Computed values

formula; symmetry; case; method; remark; result
zinc blende AlN; -; V(N)⁰, supercell of 54 atoms; DFT (PBEsol); doubtful: the moment doesn't fit the electron count, so bands are partly filled on this k-mesh; "net spin moment of the cell 0.784 μB; largest spin moment on one atom 0.009 μB"
LuScSi2O7; C2; Cd(Sc), sublattice concentration 1/4; DFT (PBEsol); doubtful: a missing or small moment may come from starting with too little spin, or none; "net spin moment of the cell 0.000 μB; largest spin moment on one atom 0.000 μB"
HfZr4O10; I4/m; vanadium at the hafnium position, sublattice concentration 1/4; DFT (PBE); -; "net spin moment of the cell 1 μB; largest spin moment on one atom 0.905 μB"
HfZrSi2O8; I-4m2; V(Si)⁰ (site 1 of 2), supercell of 36 atoms; revPBE; -; "net spin moment of the cell 4 μB; largest spin moment on one atom 0.802 μB"
ScInN2; R-3m; Ti substituting for In, under +1.6% of biaxial strain in the (0001) plane ({111} on the underlying cubic axes), 25% Ti; DFT (PBE); doubtful; "net spin moment of the cell 0.272 μB; largest spin moment on one atom 0.169 μB"
HfZrTi2O8; Pmm2; neutral Zr interstitial, 24-atom cell; hybrid DFT (HSE06); doubtful; "net spin moment of the cell 0.500 μB; largest spin moment on one atom 0.324 μB"
RuOCl2; -; Fe(Ru) in a sheet, with 25% iron and -1% equibiaxial strain in the sheet plane; RPBE; -; "net spin moment of the cell 2.315 μB; largest spin moment on one atom 2.972 μB"
ZrSnSe4; P-3m1; In(Sn), sublattice concentration 1/4; hybrid DFT (HSE06); doubtful; net spin moment of the cell 1 μB
4H-ZnS; P63mc; neutral H interstitial, 32-atom cell; DFT (PBEsol); doubtful: the moment doesn't fit the electron count, so bands are partly filled on this k-mesh; "net spin moment of the cell 0.889 μB; largest spin moment on one atom 0.183 μB"
SnSi3C4; P-43m; Al(Sn), sublattice concentration 1/8; revPBE+D3(BJ); doubtful; net spin moment of the cell 0.991 μB
MgZnTe2; R3m; V(Zn)⁰ (site 1 of 2), supercell of 32 atoms; r2SCAN+D3(BJ); doubtful: the moment doesn't fit the electron count, so bands are partly filled on this k-mesh; "net spin moment of the cell 1.889 μB; largest spin moment on one atom 0.213 μB"
hexagonal Na3Bi; P63/mmc; V(Na)⁰ (11-fold site), supercell of 24 atoms; DFT-LDA; doubtful; "net spin moment of the cell 0.016 μB; largest spin moment on one atom 0.002 μB"
NaCl-type NaBr; -; S(Br), sublattice concentration 1/16; r2SCAN+rVV10; -; "net spin moment of the cell 1 μB; largest spin moment on one atom 0.487 μB"
CsAgBr2; P21/m; Te(Br) (4-fold site), sublattice concentration 1/16; DFT (PBEsol); -; "net spin moment of the cell 1 μB; largest spin moment on one atom 0.195 μB"
InPS4; I-4; Cd(In), sublattice concentration 1/5; DFT (PBEsol); doubtful; "net spin moment of the cell 0.479 μB; largest spin moment on one atom 0.028 μB"
Fe2SeTe; P-6m2; As(Se), sublattice concentration 1/8; DFT (PBE); doubtful; net spin moment of the cell 35.1 μB
CuPt-type InAlP2; -; Ge(P) (next to 1 Al and 3 In), biaxially strained by -2.4% in the (0001) plane ({111} in cubic notation), 25% replaced by germanium; hybrid DFT (HSE06); doubtful; "net spin moment of the cell 0.000 μB; largest spin moment on one atom 0.000 μB"
Bi3SbTe6; -; Bi(Te)⁰ (site 2 of 6) in a sheet, supercell of 20 atoms; PBE+D3; doubtful: the moment doesn't fit the electron count, so bands are partly filled on this k-mesh; "net spin moment of the cell 0.752 μB; largest spin moment on one atom 0.196 μB"
Cu3In2AlO6; C2/m; V(In)⁰, supercell of 36 atoms; DFT (PBE); doubtful: the moment doesn't fit the electron count, so bands are partly filled on this k-mesh; "net spin moment of the cell 0.812 μB; largest spin moment on one atom 0.175 μB"
KBiTe2; R-3m; P(Te), doped at 1 in 14, biaxially strained by -0.8% in the (0001) plane; hybrid DFT (HSE06); doubtful; net spin moment of the cell 1 μB
Li2ZrWO6; R3; N substituting for O (site 1 of 2), 16.7% N; DFT (PBE); -; "net spin moment of the cell 1 μB; largest spin moment on one atom 0.479 μB"
alpha-cristobalite SiO2; -; Sb(Si), 25% Sb-doped; DFT (PBE); -; "net spin moment of the cell 1 μB; largest spin moment on one atom 0.209 μB"
TaMnRuAl; F-43m; Cu substituting for Mn, 25% Cu; DFT-LDA; -; "net spin moment of the cell 0.000 μB; largest spin moment on one atom 0.000 μB"
GeSi5N8; Pm; V(N)⁰ (site 8 of 8), supercell of 28 atoms; DFT (PBE); doubtful; "net spin moment of the cell 0.462 μB; largest spin moment on one atom 0.084 μB"
SnGe2O6; C2/c; Ga substituting for Sn, 1 in 4; revPBE+D3; -; "net spin moment of the cell 1 μB; largest spin moment on one atom 0.243 μB"
Ge5Si7; P3m1; Ga substituting for Si (site 6 of 7), 1 in 21; DFT (PBE); doubtful; "net spin moment of the cell 0.153 μB; largest spin moment on one atom 0.005 μB"
C3Si3N8; Pm; V(N)⁰ (site 4 of 8), supercell of 42 atoms; DFT (PBEsol); doubtful: the moment doesn't fit the electron count, so bands are partly filled on this k-mesh; "net spin moment of the cell 0.812 μB; largest spin moment on one atom 0.191 μB"
MnCoF4; Cmm2; neutral Mn-on-Co antisite, 24-atom cell; LAK; -; "net spin moment of the cell 2.001 μB; largest spin moment on one atom 4.616 μB"
GeSi3; P-4m2; V(Si)⁰ (next to 4 Si), supercell of 64 atoms; DFT (PBEsol); doubtful; "net spin moment of the cell 0.316 μB; largest spin moment on one atom 0.015 μB"
GaZnInO4; R3m; P(O) (next to 1 Ga and 3 In), sublattice concentration 1/16; DFT (r2SCAN); -; "net spin moment of the cell 1 μB; largest spin moment on one atom 0.277 μB"
CaTe2; Pa-3; As(Te), sublattice concentration 1/16; DFT (r2SCAN); -; "net spin moment of the cell 0.997 μB; largest spin moment on one atom 0.281 μB"
Zn2SiO4; I-42d; V(Zn)⁰, supercell of 28 atoms; DFT (PBEsol); -; "net spin moment of the cell 2 μB; largest spin moment on one atom 0.177 μB"